Calculated properties

r²SCAN predicts that hexagonal CsEuO2 [#194] has a field gradient Vzz (Cs) of -22.8 ×10²¹ V/m², a field gradient's asymmetry (Cs) of 0.00, a quadrupole coupling size (Cs) of 1.89 MHz, a highest NQR line (Cs) of 0.406 MHz, a field gradient Vzz (O) of 1.37 ×10²¹ V/m² and a field gradient's asymmetry (O) of 0.00.